Calculated properties

Ti4CN3 in Pmmm, no. 47 was studied in LDA, where its density of electronic states g(E) within roughly 0.2 eV on either side of the Fermi level equals 0.377 states/eV per atom.
Y2PTe in R-3m, no. 166 was studied in PBEsol, where its density of electronic states g(E) within roughly 0.2 eV on either side of the Fermi level equals 0.362 states/eV per atom, its mean carrier speed at the Fermi energy equals 6.118 10⁵ m/s, its isotropic shear modulus μ (Hill approximation) equals 49.70 GPa, its E_Hill equals 123.2 GPa, its elastic modulus C11 equals 142.4 GPa and its elastic modulus C12 equals 38.01 GPa.
TaW2C2 in Immm, no. 71 was studied in r²SCAN, where its density of electronic states g(E) within roughly 0.2 eV on either side of the Fermi level equals 0.309 states/eV per atom.
CaFePtSi2 in I-4m2, no. 119 was studied in HSE12, where its density of electronic states g(E) within roughly 0.2 eV on either side of the Fermi level equals 0.217 states/eV per atom.
hafnium digermanide in P6222, no. 180 (on the lattice of TaGe2) was studied in WC, where its density of electronic states g(E) within roughly 0.2 eV on either side of the Fermi level equals 0.353 states/eV per atom.
CaMgSi2Al in I-4m2 (on the lattice of CaMgGa2Al) was studied in HSE06, where its density of electronic states g(E) within roughly 0.2 eV on either side of the Fermi level equals 0.320 states/eV per atom.
PtNiSi2 in P4mm, no. 99 was studied in r²SCAN, where its density of electronic states g(E) within roughly 0.2 eV on either side of the Fermi level equals 0.240 states/eV per atom, its mean carrier speed at the Fermi energy equals 5.911 10⁵ m/s, its unscreened plasma energy averaged over polarisation directions equals 4.694 eV, its Drude plasma frequency for light polarized in the basal plane equals 4.446 eV, its intraband plasma energy for polarisation parallel to the c axis equals 5.153 eV and its product of resistivity and electron mean free path, averaged over directions equals 17.86 10⁻¹⁶ Ω m².
Within r²SCAN, B19 MoRh is found to have a density of electronic states g(E) within roughly 0.2 eV on either side of the Fermi level of 0.770 states/eV per atom and a mean carrier speed at the Fermi energy of 5.315 10⁵ m/s.